We ran r2SCAN meta-GGA on La2IrO6 (space group P21/c) and found that its bulk modulus is 81 GPa. When CaHf31C16N16 (space group Cm) is calculated with r2SCAN meta-GGA, the density is 12.82 g/cm³, the energy above competing phases is 17 meV/atom, the cohesive energy is 7.76 eV/atom and the states at Fermi level is 0.18 per eV per atom. We ran r2SCAN meta-GGA on NaTi2TaN4 (space group P63/mmc) (no spin) and found that its energy of formation is -1.4 eV per atom. When Ba2ZrTaO6 (space group Fm-3m) is calculated with r2SCAN meta-GGA, the density is 7.48 g/cm³, the energy above competing phases is 15 meV/atom, the cohesive energy is 6.85 eV/atom and the states at Fermi level is 0.20 per eV per atom. When LiUO2(AsO4)·4H2O (space group P4/n) is calculated with HSE06 hybrid DFT, the calculated band gap is 5.0 eV. We ran r2SCAN meta-GGA on KRuO4 (space group I41/a) and found that its calculated band gap is 0.2 eV. When Ni2Cu5Sn4Sb4 (space group P-3m1) is calculated with r2SCAN meta-GGA, the shear modulus is 32 GPa and the Young's modulus is 85 GPa. When Nb2SiCAs2 (space group P-4m2) is calculated with r2SCAN meta-GGA, the volume is 15 Å³ per atom. When Al2Te5 (space group C2/m) is calculated with r2SCAN+rVV10, the energy of formation is -0.4 eV per atom. We ran r2SCAN meta-GGA on SrTaO3 (space group Pnma) and found that its density is 8.06 g/cm³, its energy above competing phases is 72 meV/atom, its cohesive energy is 6.78 eV/atom and its states at Fermi level is 0.24 per eV per atom. We ran HSE06 hybrid DFT on InF (indium(I) fluoride) (space group Cmcm) and found that its calculated least direct gap is 1.25 eV and its calculated band gap with spin-orbit coupling is 1.22 eV. When the (010) surface of SnGeS4 (space group Pban) is calculated with r2SCAN+rVV10, the semilocal ionisation energy is 6.15 eV and the semilocal electron affinity is 4.78 eV.